First-principles data

The etch step *PtCl3 + *Cl → PtCl4(g) (the Pt is an adatom, and takes Cl from the terrace) on Pt(111) bearing 3.7 terrace Cl per nm² (1.07 nm² cell) was studied in transition-state theory on r2SCAN+rVV10 (remark: not checked against measurements; a higher saddle may lie on the way; its electronic state is in doubt; the products lie above the transition state), where its decimal logarithm of the rate constant for surmounting the barrier (s⁻¹) at T = 25 °C equals 4.1, its decimal logarithm of the rate constant for surmounting the barrier (s⁻¹) at T = 250 °C equals 7.8 and its decimal logarithm of the rate constant for surmounting the barrier (s⁻¹) at T = 600 °C equals 9.8.